DFT results

According to N12, Ca₂H₃F (Pmc2₁, #26) has a volume of 11.8 Å³ per atom. At the r2SCAN+rVV10 level, Hf₃VN (Cmcm, #63) shows a volume of 16.3 Å³ per atom. At the DFT-PBEsol level, La₂Zn₆SiGe (Amm2, #38) shows a volume of 18.4 Å³ per atom. At the PET-OMat-S (machine-learned potential) level, CrCo₃ (Pm-3m, #221) shows a volume of 10.7 Å³ per atom.